First-principles data

Formula; Case; Theory; Remark; Result
bare RuO2(110); ordered monolayer of the phosphonic acid C8H19O3P (R-PO(OH)2 → RPO3H* + H*, R = octyl, H* on a surface anion), 5.1 molecules per nm², 2 per cell; r²SCAN+rVV10 on rev-vdW-DF2 geometries; "not checked against measurements; r2SCAN+rVV10's magnetism here may be an artefact; not every molecule is bonded to the surface; protons moved, so the layer isn't quite the equation's product; without spin, though the layer may be magnetic"; reaction energy per molecule relative to the uncoated surface and gas-phase molecules (negative = favorable) -3.22 eV
amorphous In-Ga-Zn oxide (In:Ga:Zn = 5:1:6); "O atom (bonded to 2 In and 2 Zn; 3.49 Å from the defect) at interstitial H (charge +1; as a hydroxyl; nearest metals In at 2.6 Å, In at 2.6 Å, Zn at 2.7 Å, Zn at 2.7 Å and In at 3.0 Å)"; r²SCAN; "not checked against measurements; a learned potential made the glass; without the cell's charged background, about 0.2 eV higher per unit of positive charge; with the core hole its sign may differ"; "ΔEB(O 1s, initial state) with respect to the pristine-film O average -0.18 eV; change in the atom's initial-state O 1s binding energy on introducing the defect -0.22 eV"
nitrogen vacancy near the a-Al2O3/a-Si3N4 interface; 1.2 Å into a-Si3N4 from interface 2, 3 Si neighbors, EF = E_VBM(a-Si3N4), N2 molecule reference; HISS; "one site in one model; not checked against measurements"; formation energy, charge state -1 8.01 eV
single-layer CuInP2Se6 with the CuInP2S6 structure; biaxial strain: +1%, relaxed, initial structure: polar, dipole: up; DFT-LDA; not checked against measurements; calculated E_gap 0.94 eV